Computed values

Calculations on a nanosheet of InGaSe₂ (+0.8% uniaxial strain along the shortest lattice vector) with PBEsol yield an a-axis lattice constant of 3.892 Å, a lattice parameter b of 20.08 Å, an average nearest-neighbor distance of 2.517 Å, a vertical height h between the lowest and highest atoms of 5.276 Å, a min. Ga–1NN distance of 2.452 Å and a largest Ga–ligand distance in the first coordination shell of 2.603 Å.
With PBEsol, we obtain for Cu₂Sc₂S₃Se (space group C2, no. 5) an a-axis lattice constant of 12.49 Å, a lattice parameter b of 5.515 Å, a c-axis lattice parameter of 5.357 Å, a mass density of 3.870 g/cm³, an average nearest-neighbor distance of 2.339 Å and a conventional-cell β of 114.2 degrees.
With PBE, we obtain for HfMoP₂ (space group Imm2, no. 44) an a-axis lattice constant of 3.265 Å, a lattice parameter b of 3.428 Å, a c-axis lattice parameter of 11.59 Å, a mass density of 8.610 g/cm³, an average nearest-neighbor distance of 2.510 Å and a min. Hf–1NN distance of 2.593 Å.
With r2SCAN, we obtain for Cd₆SSe₅ (space group R3, no. 146) an a-axis lattice constant of 7.465 Å, a c-axis lattice parameter of 21.07 Å, a mass density of 5.395 g/cm³ and an average nearest-neighbor distance of 2.610 Å.
Calculations on LiCa₃VO₆ (space group R-3c, no. 167) with PBE+U yield an a-axis lattice constant of 9.208 Å and a c-axis lattice parameter of 10.67 Å.
Calculations on TiTaW₂Mo₄ (space group P4/mmm, no. 123) (under biaxial strain of +0.75% in the (001) plane) with PBEsol yield an a-axis lattice constant of 4.489 Å, a c-axis lattice parameter of 6.257 Å, a mass density of 12.91 g/cm³, an average nearest-neighbor distance of 2.733 Å, a min. Mo–1NN distance of 2.730 Å and a largest Mo–ligand distance in the first coordination shell of 2.741 Å.
With PBE+D3(BJ), we obtain for AlBNP (space group P-6m2, no. 187) (uniaxial strain ε = +2% along [11-20]) an a-axis lattice constant of 3.156 Å, a c-axis lattice parameter of 6.519 Å, a mass density of 2.411 g/cm³, an average nearest-neighbor distance of 1.827 Å, a min. B–1NN distance of 1.824 Å and a largest B–ligand distance in the first coordination shell of 1.841 Å.
Calculations on AuTlAsCl (space group P3m1, no. 156) (pressurized to 3 GPa) with rev-vdW-DF2 yield an a-axis lattice constant of 4.246 Å, a c-axis lattice parameter of 7.092 Å, a mass density of 7.675 g/cm³, an average nearest-neighbor distance of 2.651 Å, a min. Cl–1NN distance of 2.843 Å and a largest Cl–ligand distance in the first coordination shell of 2.843 Å.